reaction 1/2 [RhCl(CO)2]2(g) + 1/4 Si2H6(g) → Rh(s) + 1/2 SiCl2(g) + 2 CO(g) + 3/4 H2(g) by optB88-vdW//rev-vdW-DF2 (remark: this method missed its lab check, putting depositions too far uphill) → electronic reaction energy 1.47 eV, reaction free energy with each gas at 1 bar (200 °C) -0.33 eV, reaction free energy with each gas at 1 bar (300 °C) -0.67 eV, reaction free energy with each gas at 1 bar (400 °C) -1.00 eV
amorphous In2O3, O atom (bonded to 4 In; 3.05 Å from the defect) at an O vacancy (charge +2; the missing O was bonded to 3 In; nearest metals In at 2.5 Å, In at 2.9 Å, In at 3.2 Å, In at 3.6 Å and In at 3.8 Å) by r2SCAN (remark: such values missed their lab check; a learned potential made the glass; includes a lasting rearrangement of the glass) → quadrupole coupling C_Q of ¹⁷O 2.67 MHz, field-gradient asymmetry η 0.72
clean W(110) surface, reaction HfCp(NMe2)3 → C11H22HfN3* + H* (by C-H scission; HfCp(NMe2)3 = (cyclopentadienyl)tris(dimethylamido)hafnium) at a full inhibitor layer of HCOOH (bound by HCOOH → CHO2* + ½ H2; 7.4 per nm²), less one molecule per cell,, simulation cell cross-section 1.48 nm² by optB88-vdW//r²SCAN+rVV10 (remark: not checked against measurements; a product has no bond to the surface, and might desorb) → reaction energy (from the separated reactants to the adsorbed products) -0.27 eV
a-HfO2 with a surface OH coverage of 6.7 per nm², reaction Ru(tmm)(CO)3 → Ru(tmm)(CO)2* + CO (Ru(tmm)(CO)3 = tricarbonyl(trimethylenemethane)ruthenium), simulation cell cross-section 1.19 nm² by HSE06-D3(BJ)//r²SCAN+rVV10 (remark: not checked against measurements; one patch of a glass that a learned potential made) → reaction energy (from the separated reactants to the adsorbed products) 0.21 eV, reaction energy (from the separated reactants to the separated products) 0.52 eV, desorption energy of the gaseous product 0.31 eV
clean α-Al2O3(0001) surface, surface O atom (bonded to 3 Al, and to Nb of the adsorbate; 0.1 Å below the adsorbate-free surface's top heavy atom; O-Al 1.82 to 1.99 Å, O-adsorbate Nb 2.17 Å) beside reacted NbCl5 (split into Cl4Nb (on Al and O) and Cl (on Al)), areal coverage of 0.73 per square nanometer by r²SCAN ΔSCF on r²SCAN+rVV10 geometries (remark: its lab check passed, but had no case like this; other products may be lower) → core-level O 1s binding energy (from the vacuum level of the adsorbate-free surface, calibrated to one measured line) 536.40 eV, core-level O 1s binding-energy shift (relative to the substrate's own line) 1.07 eV, initial-state part of the O 1s shift (relative to the substrate's own line) 1.47 eV, final-state (screening) part of the O 1s shift (relative to the substrate's own line) -0.40 eV
gas-phase reaction AlH(CH3)2 + N2H4 → AlH(NH2NH)(CH3) + CH4 by ωB97X-D3(BJ) → Al-C distance (reacting bond in the first reactant) 1.95 Å, Al-C Mayer bond order (reacting bond in the first reactant) 1.06, Hirshfeld charge on the Al in the first reactant 0.55 e, H-N distance (reacting bond in the second reactant) 1.02 Å, H-N Mayer bond order (reacting bond in the second reactant) 0.99
the gas-phase dissociative ionization e⁻ + GaMe2(iPr) → GaMe(iPr)⁺ + CH3 + 2 e⁻ by B2GP-PLYP-D3(BJ)//ωB97X-D3(BJ) (remark: not checked against measurements) → thermochemical threshold energy at 0 K 8.88 eV
isolated neutral B–Cs atom pair, lowest electronic state found, relative to the separated-atom limit by scalar-relativistic PBE0 (remark: not checked against measurements) → interaction energy (0.2 Å apart) 5257.7 eV, interaction energy (0.25 Å apart) 3273.2 eV, interaction energy (0.3 Å apart) 2161.2 eV, interaction energy (0.35 Å apart) 1508.2 eV, interaction energy (0.4 Å apart) 1097.5 eV, interaction energy (0.5 Å apart) 618.6 eV
vacancy of B beside a vacancy of N in free-standing monolayer h-BN by r²SCAN+rVV10 + spin-orbit coupling (remark: such values missed their lab check) → transition level above valence band (+1/0) -0.78 eV, transition level relative to the vacuum level (+1/0) -6.83 eV, transition level above valence band (0/-1) 2.32 eV, transition level relative to the vacuum level (0/-1) -3.73 eV
In-Ga-Zn oxide (amorphous, 2:2:1 metal atomic ratio), O atom (bonded to 3 Ga at 1.85 to 2.02 Å), quenched sample no. 5, free of defects by HSE06 on r²SCAN geometries (remark: such values missed their lab check; a learned potential made the glass) → quadrupole coupling C_Q of ¹⁷O 4.28 MHz
reaction Co(EtCp)2* + O* → Co(cyclo[C(CHCH3)CHCHCHCH])(EtCp)* + OH* on Co(0001) by harmonic transition-state theory on rev-vdW-DF2 (remark: this method missed its lab check on barriers; no saddle, and the path may rise further) → log10 of the forward rate constant in s⁻¹ (200 °C, per site at unit coverages) 3.3, log10 of the forward rate constant in s⁻¹ (300 °C, per site at unit coverages) 5.0, log10 of the forward rate constant in s⁻¹ (400 °C, per site at unit coverages) 6.1, log10 of the backward rate constant in s⁻¹ (300 °C, per site at unit coverages) 0.3
gaseous SO2H2, name: dihydridodioxosulfur by ωB97M-V without VV10//ωB97X-D3(BJ) (remark: not checked against measurements) → mean static electronic polarizability 4.32 Å³